Simulation summary

In4Se3S (P3m1)
functional: SevenNet-0+D3(BJ) (machine-learned potential)
shear modulus (Hill average): 12.30 GPa
Young's modulus (Hill average): 32.96 GPa
elastic constant C11: 66.03 GPa
elastic constant C12: 32.53 GPa
elastic constant C13: 16.05 GPa
elastic constant C33: 53.44 GPa